Calculated properties

RPBE ΔSCF on r2SCAN+rVV10 geometries gives a Cl atom (bonded to Ga) of intact adsorbed GaCl3 on Rh(111) (clean surface) (coverage 1.01 × 10¹⁴ cm⁻²) (remark: its lab check passed, but had no case like this; at best metastable, as a reacted form is lower; a charge-transfer final state, so the main line may lie higher) a Cl 2p3/2 binding energy (referenced to the Fermi level, calibrated to one measured line) of 197.98 eV. harmonic transition-state theory on optB88-vdW//rev-vdW-DF2 predicts that the reaction Ru(EtCp)2* → Ru(EtCp)* + (EtCp)* on Ru(10-15) precovered with 11.8 H per nm² (periodic surface cell of 1.69 square nanometres) (remark: the same calculation in rev-vdW-DF2 missed its lab check on clean surfaces' barriers; may be too fast, as any rise to the separated fragments isn't counted) has a log10 of the reactive sticking coefficient at 300 °C, neglecting site blocking by the layer of 0.0. HSE06 gives a nickel substitutional on silicon in β-silicon carbide (3C polytype, charge 0, spin 1, about Cs symmetry, nucleus: C with 3 Si at 1.86 to 1.87 Å and 1 Ni at 1.96 Å, 1.96 Å from the atom with the most spin, mean of 2 alike) an A(¹³C) principal value (smallest in magnitude) of 14.9 MHz, an A(¹³C) principal value (second largest in magnitude) of 19.2 MHz, a ¹³C hyperfine principal value A_zz (largest in magnitude) of 47.6 MHz and a core polarisation term of the ¹³C isotropic HFCC of -11.4 MHz. rev-vdW-DF2 gives the dissociation step *CoH(PF3)4 → *CoH(PF3)3 + *PF3 on the (0001) facet of Co (remark: this method missed its lab check; it probably has a faster way to split; the saddle is mainly another motion than the bond's breaking) a reaction barrier measured from the adsorbed reactant of 0.56 eV and an apparent activation barrier, referenced to the gas-phase reactant of 0.00 eV. RPBE on r2SCAN geometries gives an additional nickel atom in the amorphous Ni55W45 matrix (seeded in the largest open-volume sites and relaxed, site-averaged) (remark: not checked against measurements; a learned potential made the glass) a formation energy in the Ni-rich limit (bulk Ni reference) of 0.17 eV. DD-r2SCAN gives a sulfur substitutional on nitrogen in wurtzite aluminum nitride (spin magnetic moments of 0 and 1 μB in charge states +1 and 0, respectively) (remark: such values missed their lab check) an E(q = +1, R_eq of q = 0) − E(q = +1, R_eq of q = +1) of 1.51 eV, a Huang–Rhys factor in charge state +1, starting from the geometry of charge state 0 of 25, a ħω_eff, charge state q = +1, along the +1/0 configuration coordinate of 55 meV, a ħω_eff, charge state q = 0, along the +1/0 configuration coordinate of 57 meV and an emission linewidth at 0 K for hole capture by the 0 charge state of 0.72 eV. LAK on r2SCAN geometries gives a Zn atom (bonded to 4 O at 1.93 to 2.01 Å) in amorphous In-Ga-Zn oxide (In:Ga:Zn = 5:1:6) (defect-free, quenched sample 7) (remark: such values missed their lab check; a learned potential made the glass) a zinc-67 quadrupolar coupling C_Q of -10.5 MHz. ωB97M-V/C-PCM//B3LYP-D4 gives aqueous Al-O scission with OH⁻ as the etching species (AlCl2(H2O)-OAl(OH)2(H2O) cluster for Al2O3) (reactants plus 3 explicit H2O, etchant conc. 1 M, hydrolysis route) (remark: this method missed its lab check; includes the metal's uptake of water; the metal may hold too few waters; forms with a further bridge, which can be much lower, were left out) a complexation free energy at 25 °C (reactant complex minus separated reactants) of -117.9 kJ/mol, a ΔG(separated reactants → TS) at 25 °C for Al–O rupture of -80.4 kJ/mol and a G_rel of the product complex (25 °C, reference: infinitely separated reactants) of -109.2 kJ/mol. r2SCAN+rVV10 gives the reaction Si-O + HCl → Si-Cl + H-O of one molecule with one Si-O bond in densified non-crystalline SiO2 (single site chosen for a low-energy product: bond length 1.65 Å, Si under attack with 4 O neighbors, departing O with 2 Si neighbors and a bond angle of 123°) (remark: this method missed its lab check on reaction energies; the glass is a bond-switching model) an overall reaction energy from the free gas molecule and guest-free glass to the product (negative if downhill) of -0.31 eV. TASK predicts that an interstitial H atom near the interface of Al2O3 with Al0.25Ga0.75N(0001) (interface 2: Al2O3 on the (000-1) N-terminated face of Al0.25Ga0.75N, site 0.9 Å into the Al0.25Ga0.75N, bonded to 1 N at q = +1, to 2 Al at q = -1) (remark: one site in one model; the H stays a proton, with its electrons on the stack's own atoms; its depth differs with its charge; the same calculation in HSE06 missed its lab check) has a U_eff = E(q+1) + E(q−1) − 2E(q) at q = 0 of -3.08 eV. rev-vdW-DF2 predicts that the reaction Ir(CH2CHCHCH2)(Cp)* → Ir(CH2CHCHCH2)* + (Cp)* on Ir(111) precovered with 1.9 (Cp) per nm² (periodic surface cell of 1.61 square nanometres) (remark: the layer has a lower arrangement that the search missed; DFT didn't follow the whole path) has a r(Ir···C) of the scissile bond in the transition structure of 2.18 Å, a transition-state imaginary-mode wavenumber with immobile slab atoms, sign dropped of 106 1/cm, a Bader charge on the adsorbate in the transition state (net) of 0.11 e and a zero-point energy contribution to the forward activation barrier of -0.09 eV. r2SCAN+rVV10 predicts that the reaction Cd* + 2 F* + 2 Si(CH3)3(OCH3)(g) → Cd vacancy + Cd(OCH3)2(g) + 2 SiF(CH3)3(g) at a top Cd atom (originally bonded to 7 F) on CdF2(111) (1.50 nm² cell) (remark: this method missed its lab check on which materials etch) has a ΔE_overall per atom removed of 4.52 eV. r2SCAN gives Mo_Cu at the Al-terminated θ-CuAl2(001)/O-terminated α-quartz SiO2(0001) coincidence interface (solute at its lowest-energy site, one per 1.08 nm², with SiO2 strained 3.5% and -0.4% to fit a 3:5 surface-cell match at 15° rotation) (remark: an idealized interface, with no sites tried inside the SiO2; the partner has distorted) a nearest Al neighbor distance of the Mo solute of 2.49 Å, a nearest Cu neighbor distance of the Mo solute of 2.68 Å, a Q_Bader(Mo solute) of -2.66 e, a Hirshfeld magnetic moment of the Mo solute of 0.00 Bohr magnetons and a Voronoi volume of the Mo solute of 14.9 Å^3. r2SCAN ΔSCF gives an O atom (neighbours Ga at 1.85 Å (which has 4 O), Ga at 1.89 Å (4 O), Ga at 1.89 Å (4 O)) in amorphous In-Ga oxide (In:Ga = 1:5) (defect-free, quenched sample 4) (remark: not checked against measurements; a learned potential made the glass) a ΔBE(O 1s) relative to the O mean in the defect-free film of 0.38 eV. ωB97M-V/SMD//B3LYP-D4 predicts that the 2nd TS of Si-N scission in SiCN wet etching (etchant HF, water solvent, cluster model SiF3-NHCH3) (3 further explicit waters, etchant at 1 mol/L, associative path; at this point: 2 H transfers) has a WBI of the Si–N bond to the leaving group of 0.72, a net atomic charge of the silicon centre from intrinsic atomic orbitals of 2.01 e and an IAO charge on the leaving N of -0.85 e. HISS predicts that a tin substitutional on hafnium neighboring a carbon substitutional on oxygen in monoclinic hafnium oxide (O site, CN = 3 (Hf), d_avg = 2.08 Å, M = 1 μB (q = +3), 0 μB (q = +2)) (remark: it has rearranged away from the named sites; one charge is never the lowest (negative U); the host also self-traps holes; such values missed their lab check) has a vertical optical emission energy, defect to valence band, charge +2 before capture of 1.34 eV and a Franck-Condon photoionization energy for hole release from charge +3 of 4.18 eV.